Simulation summary

formula; space group; case; theory; remark; result
aqueous half-reaction [Cu(C8H4O4)(H2O)4] + e⁻ ⇌ [Cu(C8H4O4)(H2O)2]⁻ + 2 H2O; -; ligand, in any protonation state: phthalate; r²SCAN-D4/SMD//B3LYP-D4 with 12 explicit outer waters; the method's mean absolute error on like measurements is 0.30 V; E° vs SHE -0.06 V
a single Mo adatom on graphene under 1.5% of biaxial tension; -; -; r²SCAN+rVV10; "this method missed its lab check on barriers; functionals disagree on its spin"; hopping barrier along the easiest diffusion direction 0.006 eV
Ga-adatom-stabilized clean GaN(0001)-(2×2) surface; -; "reaction B(C2H5)3(g) → B(C2H5)2* + C2H5* (dissociative adsorption; B(C2H5)2 goes to the Ga adatom and C2H5 to the Ga rest atom) at an adatom and the nearest rest atom (bare Ga and bare Ga), 1.05 nm² cell"; RPBE//r²SCAN+rVV10; not checked against measurements; "precursor-state adsorption energy before reaction (negative = bound) 0.82 eV; reaction energy from separated reactants to product 1.15 eV"
Hf-substituted rutile GeO2 (P42/mnm) ([Hf] = 7.5×10²⁰ cm⁻³, 2.08% of Ge sites); -; periodic array of neutral dopants, at the undoped r2SCAN lattice, no spin-orbit coupling; TASK on r²SCAN geometries; the same calculation in HSE06 missed its lab check; computed energy gap change due to doping, between the band edges of host character 0.111 eV
a free-standing (010) film of 6 cation layers cut from polar orthorhombic (Pca21) ZrO2; -; polar axis c, 2×1 cell, bare, doped with 2 Y for Zr and 1 O vacancy per 54 Å² cell, dopants in the outermost cation layer; PBEsol on r²SCAN+rVV10 geometries; not checked against measurements; "E_sol vs. Y2O3 (bixbyite, consumed) and ZrO2 (monoclinic, released) -0.022 eV per Y; ΔE_vac(doped) − ΔE_vac(undoped) with ΔE_vac taken as dopant-side face minus far face -1.40 eV"
surface step MoO(acac)* → MoO* + acac* on the Mo(321) surface; -; acac: acetylacetonate; harmonic transition-state theory on r²SCAN+rVV10//rev-vdW-DF2; the same calculation in rev-vdW-DF2 missed its lab check on barriers; "log10 k_fwd (s⁻¹) at 200 °C 4.9; log10 k_fwd (s⁻¹) at 300 °C 6.4; log10 k_fwd (s⁻¹) at 400 °C 7.4; log10 of the reverse rate coefficient in s⁻¹ per surface site at 300 °C, for unit coverages of the reacting species 8.6"
IrSi; #62; one F atom captured by the Si monovacancy, F next to 4 Ir; r²SCAN; rough, from a coarse k-mesh; relaxation volume 0.4 Å³
CH3OH* dissociation to CH3O* and H* on the Ir(111) surface with 1.9 preadsorbed EtCp ligands per nm²; -; 1.61 nm² cell; RPBE//rev-vdW-DF2; the reactant is unbound in this method, so this means little; activation energy from the adsorbed reactant 1.00 eV
SiO2(101) (α-cristobalite, 4.9 single silanols/nm²); -; "band of the wag of OH2 bonded to La (mixed with the rock of OH2 bonded to La; one mode per cell) at the reacting site before the step La-O-H* + HfCl4 → La-O-HfCl3* + HCl (earlier: LaCp3 binds at O-H and loses Cp as CpH, then H2O replaces the grafted group's Cp with OH, releasing CpH (twice)), 1.6 nm² cell"; r²SCAN+rVV10; "such values missed their lab check in r2SCAN+rVV10; other bonds also changed, which the equation doesn't show; less sure, as it couples to atoms that were held"; "vibrational frequency in the harmonic approximation 611 cm^-1; harmonic wavenumber ν̃ of the deuterated analogue (D instead of H) 447 cm^-1"
zinc blende AsGa; #216; carbon substituting for gallium, charge +1; PBEsol (partly with r²SCAN force constants) + T-matrix; "not checked against measurements; the defect's scattering is probably a little low; a charged defect's resonance can depend on the cell's size"; lowest-lying phonon scattering resonance frequency, phase-shift derived, sharp or broad 3.5 THz
the gas-phase protolysis ScCp2Cl + HCl → ScCpCl2 + CpH; -; -; r²SCAN-D4//ωB97X-D3(BJ); "the same calculation in ωB97M-V missed its lab check on activation energies; the saddle lies below the separated products"; H(TS) − H(separated reactants) at 298 K on the singlet (S = 0) surface -17.5 kJ mol⁻¹
reaction CN* → C* + N* on Sc/Si-terminated ScSi(010) (axes c < a < b); -; -; rev-vdW-DF2; not checked against measurements; ΔEr (each adsorbed species calculated separately) 0.91 eV
HfO2; Pca21; Al on Hf's site next to N on O's site, charge -1, spin 1/2, on the O site with 3 Hf at a mean 2.10 Å, about C1 symmetry, nucleus: O with 1 Al at 1.99 Å and 2 Hf at 2.01 to 2.12 Å, 2.63 Å from the atom with the most spin; DD-PBE0 on HSE06 geometries; the electron may be partly the host's own; "¹⁷O isotropic hyperfine coupling constant -6.95 MHz; ¹⁷O anisotropic hfi parameter (A∥ − a)/2 -4.12 MHz; atomic spin population (Voronoi partitioning) 0.022 electrons"
HfO4Zr; #7; defect pair of titanium substituting for hafnium and a hydrogen interstitial, polar orthorhombic phase, Hf and Zr in alternate (001) planes, charge 0, spin 1/2, about C1 symmetry, nucleus: Zr with 7 O at 2.04 to 2.26 Å, 3.33 Å from the atom with the most spin; HSE06; -; "atomic spin population (Voronoi partitioning) 0.002 electrons; site-projected net spin of s character (PAW sphere) 0.001 electrons; atomic d spin population ρd (PAW sphere) 0.002 electrons"
non-crystalline Ga-Zn oxide of metal composition Ga:Zn = 1:2; -; O atom (bonded to 4 Zn at 1.94 to 2.04 Å), defect-free, quenched sample 4; HSE06 on r²SCAN geometries; "such values missed their lab check; a learned potential made the glass"; NQCC C_Q for ¹⁷O -1.48 MHz
single Ni adatom at a close-packed step on the W(110) surface; -; -; r²SCAN+rVV10; "this method missed its lab check on barriers; the slab's magnetism may be an artefact"; "energy barrier for adatom hops across the upper terrace 0.527 eV; step-edge diffusion barrier (hopping along the step's foot) 0.576 eV; barrier for adatom descent by rolling over the step edge, from the upper-edge site 0.868 eV; Ehrlich–Schwoebel barrier for hopping (step-descent saddle energy minus terrace saddle energy) 0.523 eV"
amorphous Ga-Zn oxide (Ga:Zn = 5:1); -; "Ga atom (neighbours O at 1.80, 1.81 and 1.82 Å; H at 1.66 Å; nearest metal Ga at 3.06 Å; 1.66 Å from the defect) at an O vacancy holding one H (charge +1; as H on metal; the missing O was bonded to 3 Ga and 1 Zn; nearest metals Ga at 1.7 Å, Ga at 2.1 Å, Ga at 2.3 Å, Zn at 2.8 Å and Ga at 3.5 Å)"; HSE06 on r²SCAN geometries; "such values missed their lab check; a learned potential made the glass"; "C_Q (e²qQ/h) of ⁷¹Ga 15.7 MHz; EFG asymmetry parameter η 0.56"
non-crystalline In-Ga oxide of metal composition In:Ga = 1:1; -; "In atom (bonded to 6 O; 3.68 Å from the defect) at an O vacancy holding one H (charge +1; as H on metal; the missing O was bonded to 1 In and 2 Ga; nearest metals Ga at 1.6 Å, In at 2.1 Å, Ga at 2.1 Å, In at 3.5 Å and Ga at 3.7 Å)"; HSE06 on r²SCAN geometries; "such values missed their lab check, which had only other elements; a learned potential made the glass"; ¹¹⁵In NQCC (C_Q) -214 MHz
beta-N4Si3; #176; rhenium substituting for silicon, charge +2, spin 1/2, about Cs symmetry, nucleus: Re with 4 N at 1.84 to 1.87 Å, part of the defect and with the most spin; PBEsol on HSE06 geometries; "transition-metal guests' couplings missed their lab check; the orbital term is left out, and may be large"; anisotropic ¹⁸⁷Re hyperfine constant b (A∥ = a + 2b) 194 MHz
β-Ga2O3; #12; defect pair of magnesium substituting for gallium and a gallium interstitial, charge +1, spin 1/2, on the Ga site with 6 O at a mean 2.00 Å, about C1 symmetry; DD-PBE0 on HSE06 geometries; this charge is never the stable one; "N↑ − N↓ summed over all Ga atoms 0.51 electrons; N↑ − N↓ summed over all Mg atoms 0.00 electrons; N↑ − N↓ summed over all O atoms 0.49 electrons"
non-crystalline In-Zn oxide of metal composition In:Zn = 1:5; -; "Zn atom (bonded to 4 O; 2.61 Å from the defect) at interstitial H (charge -1; as H on metal; nearest metals Zn at 1.6 Å, Zn at 1.6 Å, Zn at 2.6 Å, Zn at 2.7 Å and Zn at 2.9 Å)"; HSE06 on r²SCAN geometries; "such values missed their lab check; a learned potential made the glass; the structure isn't a minimum in HSE06; usually not the lowest form at this charge; includes a lasting rearrangement of the glass"; ⁶⁷Zn quadrupolar coupling constant C_Q 19.7 MHz
w-AlN; -; rhenium substituting for aluminum, charge -1, spin 5/2, about C3v symmetry, nucleus: Al with 4 N at 1.88 to 1.90 Å, 5.3 Å from the atom with the most spin, mean of 6 alike; HSE06; the isotropic part lacks core polarization; "²⁷Al isotropic hyperfine coupling constant 1.42 MHz; b(²⁷Al) = (A∥ − A_iso)/2 0.19 MHz"
ZrSSe (Se-Zr-S from the bottom) on HfSe2 at an upper-layer sliding of 5/12 of the long cell diagonal from AbC CbA stacking; -; sites lettered from the bottom, anions in capitals, strained to a common lattice, AbC AcB is at 1/3; r²SCAN+rVV10; not checked against measurements; "energy measured from that of the AbC AcB stacking sequence 7.31 meV per unit cell; interlayer gap Δz between the interfacial atomic planes 3.235 angstrom; Δφ (electrostatic potential in vacuum, above minus below) 88.7 mV"
amorphous phase of In-Ga-Zn-O with 5:1:6 cation stoichiometry; -; "H atom (neighbours Zn at 1.66 Å (which has 3 O), Zn at 1.71 Å (3 O); nearest O at 2.60 and 2.64 Å) at an O vacancy holding one H (charge -1; as H on metal; the missing O was bonded to 1 In, 1 Ga and 2 Zn; nearest metals Ga at 1.5 Å, Zn at 1.9 Å, In at 2.0 Å, Zn at 2.7 Å and Zn at 2.8 Å)"; LAK on r²SCAN geometries; "such values missed their lab check, which had only other elements; a learned potential made the glass; it may ionize in a larger cell; metals trap two of the electrons, and in HSE06 such forms are almost never as stable as charge +1"; "C_Q(²H) 0.067 MHz; EFG asymmetry parameter η 0.40"